{"compound": "(001) MgZrAg surface", "space_group": "P4/nmm", "method": "r2SCAN", "work function [eV]": 3.78}
{"compound": "Ta2Be", "space_group": "I4/mcm", "system": "(211) surface", "method": "r2SCAN", "work function [eV]": 4.53}
{"compound": "Zr2Co3Ga", "space_group": "P63/mmc", "system": "(10-12) surface", "method": "r2SCAN", "work function [eV]": 3.46}
{"compound": "(001) ThCr2Si2-type LaCo2Si2 surface", "method": "r2SCAN", "work function [eV]": 1.76}
{"compound": "(11-23) Mo3Te4 surface", "space_group": "R-3", "method": "r2SCAN", "work function [eV]": 5.15}
{"compound": "(40-3) Nb2PtTe6 surface", "space_group": "C2/m", "method": "r²SCAN+rVV10", "work function [eV]": 4.91}
{"compound": "(112) Ca2Ag5 surface", "space_group": "Ibam", "method": "r2SCAN", "work function [eV]": 3.30}
{"compound": "(021) LiEr4Ge4 surface", "space_group": "Pnma", "method": "r2SCAN", "work function [eV]": 3.46}